First-principles data

HISS run on O vacancy near the Al2O3/As-terminated In0.5Ga0.5As(001) interface, 2.8 Å into the amorphous Al2O3 from interface 1, the upper (001) face of In0.5Ga0.5As terminated in arsenic, against Al2O3 (remark: one site in one model; shallow levels aren't counted) finished: stable charge across the gap of In0.5Ga0.5As = 0.00 e